Simulation summary

crystal; symmetry; method; largest site-resolved magnetic moment [Bohr magnetons]; magnetisation μ_0M [T]; energy of the lowest non-ferromagnetic order relative to the ferromagnetic state [meV per magnetic atom]
NiCr3O6; P1, No. 1; r2SCAN+U; 2.34; 0.73; -18.2